Computed values

| compound | symmetry | case | functional | volume [Å³ per atom] |
|---|---|---|---|---|
| tetragonal KCo₂SbAs | I4mm | -1.5% uniaxial strain along [001] | PET-OMat-S (machine-learned potential) | 21.4 |